Computed values

ωB97X-D3(BJ) predicts that gaseous [(LiBr)2]⁻ (doublet, rearranged, anion of: lithium bromide dimer) has a minimum Hirshfeld charge on a single Li atom of -0.24 e, a most positive Li net atomic charge by Hirshfeld partitioning of 0.26 e, a minimum Hirshfeld charge on a single Br atom of -0.59 e, a most positive Br net atomic charge by Hirshfeld partitioning of -0.43 e, a lowest Hirshfeld spin population on a single Li atom of 0.04 and a maximum Hirshfeld net spin (α − β) at any one lithium centre of 0.93.